Simulation summary

Calculations on a single Ne atom on free-standing graphene with a divacancy whose 4 edge carbons are substituted by N (translocation transition state) with r2SCAN+rVV10 yield a highest harmonic wavenumber of the guest with the sheet frozen of 466 cm-1, a 2nd highest harmonic wavenumber of the guest with the sheet frozen of 447 cm-1 and a ν_imag along the path (sheet atoms frozen) of 238 cm-1.

Calculations on one Br atom on free-standing graphene with a divacancy whose 4 rim atoms are replaced by N (where it lands) with r2SCAN+rVV10 (remark: within the noise) yield a highest harmonic wavenumber of the guest with the sheet frozen of 83 cm-1, a 2nd highest harmonic wavenumber of the guest with the sheet frozen of 53 cm-1 and a guest harmonic frequency ω (mode 3 in descending order, sheet held stationary) of 43 cm-1.

Calculations on single NH₃ on free-standing 1L h-BN (one molecule) with a 13-atom vacancy of the three hexagons about one B, each of the 9 rim atoms bonded to one H (translocation transition state) with r2SCAN+rVV10 (remark: within the noise) yield a guest harmonic frequency ω (10th highest mode, fixed sheet) of 99 cm-1, a guest harmonic frequency ω (11th highest mode, fixed sheet) of 26 cm-1 and a ν_imag along the path (sheet atoms frozen) of 84 cm-1.

With r2SCAN+rVV10, we obtain for an isolated Br atom on free-standing 1L h-BN with a hexagonal six-atom pore whose 6 rim atoms are each bonded to one H (translocation transition state) (remark: within the noise) a harmonic wavenumber of the guest with the sheet held still, 3rd highest mode, negative if imaginary of -18 cm-1.